DFT results

1. Ag1 Nb1 Ni4 (#216): r2SCAN meta-GGA Hill-averaged Poisson ratio 0.300, longitudinal wave velocity of the polycrystalline aggregate 5.986 km/s, transverse elastic wave velocity in the polycrystal 3.201 km/s, elastic Debye temperature θD 459.6 K
2. Ga1 Li1 Rh2 (#225): PBEsol+DMFT max. long-lived d moment (PM state) 0.061 μB, largest instantaneous d-electron local moment 1.144 μB, effective mass enhancement 1.146
3. Ni1 P1 Sr2 (#38), lattice parameters set to Ca2NiP values: LAK N(E) within ~0.2 eV of EF 0.566 states/eV per atom, average electron speed at the Fermi level 2.830 10⁵ m/s
4. h-BN: r2SCAN+rVV10 (remark: doubtful: two programs disagree under rev-vdW-DF2) directionally averaged lattice thermal conductivity κL at room temperature 232.8 W/m·K, in-plane (⊥ c) lattice thermal conductivity at room temperature 345.5 W/m·K, Tr(κL)/3 at room temperature with zero isotopic mass variance 289.9 W/m·K [experiment: thermal conductivity = 60 W/(m K) (hexagonal, ceramic), thermal conductivity = 400 W/(m K) (hexagonal, in the basal plane)]
5. Al2 Cd3 Ga1 Ir6 (#65): MS-B86bl (remark: doubtful: it includes the strain energy of another functional's geometry) formation enthalpy -0.25 eV per atom
6. Al3 Cu1 Ni1 Pt1 (#156), -2.4% [1-100] uniaxial strain: r2SCAN+rVV10 (remark: doubtful) energy relative to the unstrained structure 3.885 meV per atom
7. B1 C1 Ga1 Rh2 Y1 (#42): r2SCAN meta-GGA crystal density 7.390 g/cm^3, average nearest-neighbor distance 1.995 angstrom, nearest-neighbor distance averaged over B atoms 1.522 angstrom, nearest-neighbor distance averaged over Ga atoms 1.892 angstrom
8. CdBe5S4Te2 (P3m1): r2SCAN meta-GGA calculated direct gap Eg,dir 1.604 eV
9. Au1 In1 Li1 Y1 (#216): PET-OMat-S (machine-learned potential) (remark: without LO-TO splitting) top zone-centre optical mode 305 cm-1
10. Hf2 Na2 O5 (#12): r2SCAN+D3(BJ)-ATM (remark: doubtful) harmonic average of the effective mass of holes over crystal directions 3.507 m0
11. Ag4 B1 C1 (#123): vdW-DF-cx N(E) within ~0.2 eV of EF 0.479 states/eV per atom
12. Pt2 S2 Se4 Sn1 (#12): r2SCAN+SOC (remark: doubtful: it includes the strain energy of another functional's geometry) formation enthalpy -0.48 eV per atom